DFT results

According to harmonic transition-state theory on r2SCAN+rVV10//rev-vdW-DF2, the reaction CNH* → CN* + H* on Al-terminated Ni2Al3(10-11) (remark: the same calculation in rev-vdW-DF2 missed its lab check on barriers) has a log10 of the rate constant of the forward reaction in s⁻¹ at 200 °C of -3.6, a log10 of the rate constant of the forward reaction in s⁻¹ at 300 °C of -0.6, a log10 of the rate constant of the forward reaction in s⁻¹ at 400 °C of 1.5 and a log10 of the reverse rate coefficient in s⁻¹ per surface site at 300 °C, for unit coverages of the reacting species of -2.4.
At the harmonic transition-state theory on r2SCAN+rVV10//rev-vdW-DF2 level, the (CH₃)₃CN-elimination step of adsorbed Mo((CH₃)₃CN)2(N(CH₃)₂)2 on Mo(110) at an Si areal density of 11.4 nm⁻², yielding Mo((CH₃)₃CN)(N(CH₃)₂)2* and (CH₃)₃CN* (supercell area of 1.75 nm²) (remark: the same calculation in rev-vdW-DF2 missed its lab check on clean surfaces' barriers; the surface itself rearranges; may be too fast, as any rise to the separated fragments isn't counted) shows a log10 of the rate constant of the forward reaction in s⁻¹ at 200 °C of 3.7, a log10 of the rate constant of the forward reaction in s⁻¹ at 300 °C of 5.4, a log10 of the rate constant of the forward reaction in s⁻¹ at 400 °C of 6.6 and a log10 of the fraction of gas-phase collisions with the surface that lead to reaction at 300 °C of 0.0.